Computed values

compound, symmetry, functional, result
YPb2LiSe4, "P2/m, No. 10", r2SCAN+rVV10, ΔEf -1.3 eV atom⁻¹
Sc8CuSe3, Pm, r²SCAN, scandium 3d occupation number per atom 1.9; DOS-weighted average of E − EF over occupied Sc 3d states -1.50 eV; copper 3d occupation number per atom 9.6; DOS-weighted average of E − EF over occupied Cu 3d states -3.49 eV; selenium 4p occupation number per atom 4.7; DOS-weighted average of E − EF over occupied Se 4p states -5.00 eV
Li2YAtO6, R-3, HSE, calculated bandgap 3.0 eV
ZnRu3Y3, "Cmcm, No. 63", r²SCAN, elastic shear modulus 30.0 GPa; E 82.0 GPa; Poisson's ratio (μ) 0.37; ρ 7.30 g cm⁻³; B 102 GPa; Ranganathan–Ostoja-Starzewski anisotropy index 0.55